Formula, Symmetry, System, measured, Theory, Remark, WF [eV]
Ta3CN2(010) surface, "Amm2, No. 38", 9.2 Å film, -, DFT-PBE, -, 4.5
TiNbMo2(010) surface, "Imm2, No. 44", 4.4 Å film, -, DFT-PBEsol, -, 4.4
TiMoN2, P-3m1, "(10-10) surface, 9.8 Å film", -, DFT-r2SCAN, -, 4.2
MgAg2Al(110) surface, "Fm-3m, No. 225", 9.2 Å film, -, rev-vdW-DF2, -, 4.5
AlB2-type NbB2(11-20) surface, "P6/mmm, No. 191", 10.8 Å film, NbB2 (P6/mmm): work function 4.03 eV (extrapolated to 0 K from linear high-temperature dependence), DFT (LDA), -, 5.1
Ni(110) surface, -, 18.4 Å film, "work function 5.04 eV (fcc, single crystal, (110) face, photoemission)", DFT-r2SCAN, -, 4.3
MoSi2-type Cr2Al(100) surface, -, 7.3 Å film, -, DFT-r2SCAN, doubtful, 3.8
CaBGeP, -, "(100)-oriented slab, about 8 Å thick (on the ordered crystal's own axes)", -, DFT (LDA), -, 3.9
MnRh, Pm-3m, "(110) surface, 16.9 Å film", -, DFT-PBEsol, -, 4.6
TiPtSi(110) surface, "F-43m, No. 216", 4.2 Å film, -, revPBE, -, 4.0
PdSb2(001) surface, "C2/c, No. 15", 15.0 Å film, -, DFT-PBE, -, 4.5
NiAl2, P-3m1, "(11-20) surface, 7.0 Å film", -, DFT-PBE, -, 4.3